Simulation summary

Compound, Space group, System, Method, Remark, Result
CdZrN2, No. 141, -, PET-OMat-S (machine-learned potential), -, Voigt–Reuss–Hill shear modulus 76.52 GPa; Young's modulus (Voigt–Reuss–Hill average) 199.5 GPa; elastic stiffness coefficient c11 289.7 GPa; elastic stiffness coefficient c12 159.2 GPa; elastic stiffness coefficient c13 124.9 GPa; elastic stiffness coefficient c33 186.2 GPa
TaPt2Al5, No. 139, -, MACE-MPA-0 (machine-learned potential), -, Voigt–Reuss–Hill shear modulus 63.63 GPa; Young's modulus (Voigt–Reuss–Hill average) 166.6 GPa; elastic stiffness coefficient c11 197.8 GPa; elastic stiffness coefficient c12 95.68 GPa; elastic stiffness coefficient c13 115.8 GPa; elastic stiffness coefficient c33 291.9 GPa
Ta3Ni, No. 223, -, PBEsol, -, Voigt–Reuss–Hill shear modulus 101.7 GPa; Young's modulus (Voigt–Reuss–Hill average) 264.3 GPa; elastic stiffness coefficient c11 437.9 GPa; elastic stiffness coefficient c12 109.4 GPa; elastic stiffness coefficient c44 73.07 GPa; Poisson's ratio νH in the Hill approximation 0.299
AgCu2Al, No. 6, -, EAM (force field), -, Voigt–Reuss–Hill shear modulus 31.68 GPa; Young's modulus (Voigt–Reuss–Hill average) 87.23 GPa; Poisson's ratio νH in the Hill approximation 0.377; longitudinal sound velocity vl (polycrystalline) 4.649 km s⁻¹; transverse elastic wave velocity in the polycrystal 2.068 km s⁻¹; Debye temperature from elastic constants 283.7 K
Sn5SSe4, I4/m, -, PET-OMat-S (machine-learned potential), -, Voigt–Reuss–Hill shear modulus 22.44 GPa; Young's modulus (Voigt–Reuss–Hill average) 58.37 GPa; elastic stiffness coefficient c11 104.9 GPa; elastic stiffness coefficient c12 28.34 GPa; elastic stiffness coefficient c13 13.32 GPa; elastic stiffness coefficient c33 118.9 GPa
UNi6Ge6, No. 191, -, SevenNet-l3i5 (machine-learned potential), -, Voigt–Reuss–Hill shear modulus 44.07 GPa; Young's modulus (Voigt–Reuss–Hill average) 119.3 GPa; elastic stiffness coefficient c11 181.9 GPa; elastic stiffness coefficient c12 106.4 GPa; elastic stiffness coefficient c13 90.38 GPa; elastic stiffness coefficient c33 307.3 GPa
W3GaC2, No. 194, -, PET-OMAD-S (machine-learned potential), -, Voigt–Reuss–Hill shear modulus 89.17 GPa; Young's modulus (Voigt–Reuss–Hill average) 237.9 GPa; elastic stiffness coefficient c11 315.5 GPa; elastic stiffness coefficient c12 161.5 GPa; elastic stiffness coefficient c13 217.4 GPa; elastic stiffness coefficient c33 351.8 GPa
Rh2Cu7, No. 162, -, SevenNet-l3i5 (machine-learned potential), -, Voigt–Reuss–Hill shear modulus 46.96 GPa; Young's modulus (Voigt–Reuss–Hill average) 128.0 GPa; elastic stiffness coefficient c11 239.7 GPa; elastic stiffness coefficient c12 119.5 GPa; elastic stiffness coefficient c13 105.4 GPa; elastic stiffness coefficient c33 256.1 GPa
BaSrAgP, No. 216, -, PET-MAD-S 1.6 (machine-learned potential), -, Voigt–Reuss–Hill shear modulus 20.32 GPa; Young's modulus (Voigt–Reuss–Hill average) 51.98 GPa; elastic stiffness coefficient c11 84.17 GPa; elastic stiffness coefficient c12 16.68 GPa; elastic stiffness coefficient c44 14.29 GPa; Poisson's ratio νH in the Hill approximation 0.279
FePd4Co4, C2/m, -, PET-OMat-S (machine-learned potential), -, Voigt–Reuss–Hill shear modulus 68.74 GPa; Young's modulus (Voigt–Reuss–Hill average) 177.8 GPa; Poisson's ratio νH in the Hill approximation 0.293; longitudinal sound velocity vl (polycrystalline) 4.836 km s⁻¹; transverse elastic wave velocity in the polycrystal 2.617 km s⁻¹; Debye temperature from elastic constants 368.0 K
CaTl2Se2O8, No. 166, -, SevenNet-0 (machine-learned potential), doubtful: the cell is unstable against strain in DFT, Voigt–Reuss–Hill shear modulus 2.93 GPa; Young's modulus (Voigt–Reuss–Hill average) 8.21 GPa; elastic stiffness coefficient c11 37.14 GPa; elastic stiffness coefficient c12 29.88 GPa; elastic stiffness coefficient c13 4.37 GPa; elastic stiffness coefficient c33 10.05 GPa
MgY2SiN4, No. 121, -, SevenNet-0 (machine-learned potential), -, Voigt–Reuss–Hill shear modulus 40.98 GPa; Young's modulus (Voigt–Reuss–Hill average) 110.4 GPa; elastic stiffness coefficient c11 175.9 GPa; elastic stiffness coefficient c12 98.29 GPa; elastic stiffness coefficient c13 101.3 GPa; elastic stiffness coefficient c33 138.0 GPa
Ag3NbSeTe3, No. 46, Cm atomic arrangement with 42% mixed pairs, MACE-MPA-0 (machine-learned potential), -, Voigt–Reuss–Hill shear modulus 10.51 GPa; Young's modulus (Voigt–Reuss–Hill average) 26.92 GPa; maximum phonon frequency at Γ (simulation cell) 257.7 1/cm; ΔE vs. R3m order 2.655 meV atom⁻¹; Poisson's ratio νH in the Hill approximation 0.281; longitudinal sound velocity vl (polycrystalline) 2.502 km s⁻¹
CdGeCl4, No. 12, with the lattice vectors of CdGeBr4, rev-vdW-DF2, -, Voigt–Reuss–Hill shear modulus 4.19 GPa; Young's modulus (Voigt–Reuss–Hill average) 9.77 GPa; Poisson's ratio νH in the Hill approximation 0.167
BaPd2Si2, No. 129, -, MACE-MPA-0 (machine-learned potential), -, Voigt–Reuss–Hill shear modulus 24.41 GPa; Young's modulus (Voigt–Reuss–Hill average) 59.99 GPa; elastic stiffness coefficient c11 106.3 GPa; elastic stiffness coefficient c12 19.08 GPa; elastic stiffness coefficient c13 24.51 GPa; elastic stiffness coefficient c33 32.86 GPa
NbCo4Ti5, No. 123, -, PET-OMat-S (machine-learned potential), -, Voigt–Reuss–Hill shear modulus 49.38 GPa; Young's modulus (Voigt–Reuss–Hill average) 133.4 GPa; elastic stiffness coefficient c11 210.5 GPa; elastic stiffness coefficient c12 131.9 GPa; elastic stiffness coefficient c13 119.4 GPa; elastic stiffness coefficient c33 183.6 GPa
BaLiSeF, No. 129, -, PET-MAD-S 1.6 (machine-learned potential), -, Voigt–Reuss–Hill shear modulus 25.80 GPa; Young's modulus (Voigt–Reuss–Hill average) 64.27 GPa; elastic stiffness coefficient c11 88.48 GPa; elastic stiffness coefficient c12 12.28 GPa; elastic stiffness coefficient c13 31.40 GPa; elastic stiffness coefficient c33 54.58 GPa
La2Te2HF, No. 187, -, PBEsol, -, Voigt–Reuss–Hill shear modulus 43.65 GPa; Young's modulus (Voigt–Reuss–Hill average) 108.8 GPa; elastic stiffness coefficient c11 131.8 GPa; elastic stiffness coefficient c12 50.83 GPa; elastic stiffness coefficient c13 41.08 GPa
Mg3CdPbSeTe4, Cm, -, MACE-MPA-0 (machine-learned potential), -, Voigt–Reuss–Hill shear modulus 7.44 GPa; Young's modulus (Voigt–Reuss–Hill average) 20.61 GPa; Poisson's ratio νH in the Hill approximation 0.386; longitudinal sound velocity vl (polycrystalline) 2.971 km s⁻¹; transverse elastic wave velocity in the polycrystal 1.282 km s⁻¹; Debye temperature from elastic constants 130.6 K
Mg4Co2NiZn, R-3m, -, SevenNet-l3i5 (machine-learned potential), -, Voigt–Reuss–Hill shear modulus 20.41 GPa; Young's modulus (Voigt–Reuss–Hill average) 56.09 GPa; elastic stiffness coefficient c11 127.8 GPa; elastic stiffness coefficient c12 58.70 GPa; elastic stiffness coefficient c13 38.37 GPa; elastic stiffness coefficient c33 141.1 GPa
YLu2Ag3, No. 123, -, SevenNet-l3i5 (machine-learned potential), -, Voigt–Reuss–Hill shear modulus 23.17 GPa; Young's modulus (Voigt–Reuss–Hill average) 62.65 GPa; elastic stiffness coefficient c11 91.34 GPa; elastic stiffness coefficient c12 59.95 GPa; elastic stiffness coefficient c13 60.45 GPa; elastic stiffness coefficient c33 91.13 GPa
InGa3Al2N6, No. 21, -, PET-OMAD-S (machine-learned potential), -, Voigt–Reuss–Hill shear modulus 89.04 GPa; Young's modulus (Voigt–Reuss–Hill average) 228.5 GPa; Poisson's ratio νH in the Hill approximation 0.283; empirically estimated Vickers hardness 13.45 GPa; longitudinal sound velocity vl (polycrystalline) 7.339 km s⁻¹; transverse elastic wave velocity in the polycrystal 4.036 km s⁻¹
Mn3Ag5, P2/m, -, MACE-MPA-0 (machine-learned potential), -, Voigt–Reuss–Hill shear modulus 28.63 GPa; Young's modulus (Voigt–Reuss–Hill average) 77.46 GPa; maximum phonon frequency at Γ (simulation cell) 184.9 1/cm; Poisson's ratio νH in the Hill approximation 0.353; longitudinal sound velocity vl (polycrystalline) 3.827 km s⁻¹; transverse elastic wave velocity in the polycrystal 1.826 km s⁻¹
V4Co5Bi5, I-4, -, PET-OMat-S (machine-learned potential), -, Voigt–Reuss–Hill shear modulus 45.80 GPa; Young's modulus (Voigt–Reuss–Hill average) 118.5 GPa; elastic stiffness coefficient c11 158.4 GPa; elastic stiffness coefficient c12 67.46 GPa; elastic stiffness coefficient c13 59.16 GPa; elastic stiffness coefficient c33 175.5 GPa